Calculated properties

HfScSb (P4/nmm), Mg(Sc) center, substituted fraction x = 1/8
functional: r2SCAN+SOC
remark: doubtful: it includes the strain energy of another functional's geometry
ΔE_sub: 0.97 eV

Al2GaSc2N5 (R3m), Hg(Al) center (site 2 of 2), substituted fraction x = 1/8
functional: MACE-MPA-0 (machine-learned potential)
ΔE_sub: 6.75 eV

Ta4N5 (I4/m), Pb(Ta) center, substituted fraction x = 1/16
functional: BEEF-vdW
remark: doubtful: it includes the strain energy of another functional's geometry
ΔE_sub: 6.96 eV

magnesium orthosilicate (Mg2SiO4) (P-3m1), Co(Si) center, substituted fraction x = 1/6
functional: HSE06
remark: doubtful: it includes the strain energy of another functional's geometry
ΔE_sub: 6.90 eV

Bi6CaSr (P4/mmm), La(Sr) center, substituted fraction x = 1/4
functional: PET-OMAD-S (machine-learned potential)
ΔE_sub: 0.07 eV

Zn4PtHf5 (P4/mmm), Al(Zn) center (next to 8 Hf, 1 Pt and 5 Zn), substituted fraction x = 1/16
functional: HSE06
remark: doubtful: it includes the strain energy of another functional's geometry
ΔE_sub: -0.14 eV

La2Sr2O5 (Cmce), Hf(La) center, substituted fraction x = 1/8
functional: r2SCAN
ΔE_sub: 1.65 eV

Al2Pt7CaSr2 (C2/m), Ge(Al) center, substituted fraction x = 1/6
functional: HSE06
ΔE_sub: 0.91 eV

Pt3S2Se2Te2 (P3m1), N(S) center (site 2 of 2), substituted fraction x = 1/8
functional: LDA
remark: doubtful: it includes the strain energy of another functional's geometry
ΔE_sub: 3.05 eV

AlPt4La2Si3 (C222), Ge(Si) center (4-fold site), substituted fraction x = 1/9
functional: PBEsol
ΔE_sub: 0.29 eV

rutile lead dioxide, S(O) center, substituted fraction x = 1/16
functional: MACE-MPA-0 (machine-learned potential)
ΔE_sub: 1.98 eV

ZnHf4GeC2 (P-6m2), Ta(Hf) center (site 2 of 2), substituted fraction x = 1/16
functional: PBEsol
ΔE_sub: 0.20 eV